optB88-vdW//rev-vdW-DF2 predicts that the reaction Ru(acac)2(CO)2* → Ru(acac)2(CO)* + CO* on Ru(0001) precovered with 5.7 NH per nm² (1.59 nm² cell, acac: acetylacetonate) (remark: the same calculation in rev-vdW-DF2 missed its lab check on clean surfaces' barriers) has a forward activation barrier from the adsorbed reactant of 0.09 eV and a change in transition-state energy from the clean surface, with both energies relative to the gas of 0.66 eV.
optB88-vdW//rev-vdW-DF2 gives *Al(CH<sub>3</sub>)I → *Al(CH<sub>3</sub>) + *I over Mo(110) (remark: the same calculation in rev-vdW-DF2 missed its lab check; an adsorbate has partly split; a pose with a barely broken bond is lower; an earlier saddle may be higher; the top lies below the separated reactants or products) a forward activation barrier from the adsorbed reactant of -0.04 eV.
r²SCAN+rVV10//rev-vdW-DF2 gives the reaction Rh(acac)3* → Rh(CH3C(O)CHC(CH2)O)(acac)2* + H* on Rh(111) (acac: acetylacetonate) (remark: the same calculation in rev-vdW-DF2 missed its lab check; the slab's lower magnetic state isn't used) a forward activation barrier from the adsorbed reactant of 0.33 eV and a TS energy vs. gas-phase reactant of -2.94 eV.
rev-vdW-DF2 predicts that the reaction Ir(hfac)* → Ir(CF3C(O)CC(CF3)O)* + H* on Ir(211) (hfac: hexafluoroacetylacetonate) (remark: this method missed its lab check) has a forward activation barrier from the adsorbed reactant of 0.64 eV.